RuCp2 adsorbed on InP(100)-(2×2), ending in P dimers with one H each, coverage 0.72 per nm², intact by r2SCAN+rVV10 => shortest nonbonded H···In distance between adsorbate H and surface In 3.12 Å, largest change in Ru-C bond length on adsorption 0.013 Å